Calculations on interstitial Cu at the Σ19 (331)[1-10] symmetric tilt grain boundary in diamond-cubic Si (most stable interstitial site, charge 0, one solute atom per 0.97 nm²) with DFT (r2SCAN) (remark: not checked against measurements) yield an energy change on moving the solute from an interstitial site in bulk Si to the segregation site of -0.32 eV.